Calculated properties

| Compound | Symmetry | Functional | Result |
|---|---|---|---|
| C10H16N6O6 | P21/c | r2SCAN+rVV10 | minimum H–N interatomic distance 1.05 Å; minimum C–H interatomic distance 1.07 Å; minimum O–N interatomic distance 1.25 Å; minimum C–N interatomic distance 1.33 Å |
| TaNi2Te2Se | P21/m | r2SCAN+rVV10 | electronic DOS at the Fermi energy 0.35 per eV per atom |
| HfFePtAl | F-43m | r2SCAN meta-GGA | Bader volume averaged over Hf sites 12.4 Å³; Bader volume averaged over Fe sites 15.2 Å³; Bader volume averaged over Pt sites 25.7 Å³; Bader volume averaged over Al sites 7.7 Å³ |
| Mn2Au3Zn | Cmmm | r2SCAN + SOC | magneto-crystalline anisotropy energy density K_MCA 0.52 MJ/m³; E_MCA 0.16 meV per magnetic atom; magnetocrystalline anisotropy field μ₀H_A 2.5 T; magnetic hardness parameter 1.52; upper limit of the energy product 56 kJ/m³; spin magnetization μ₀M 0.53 T |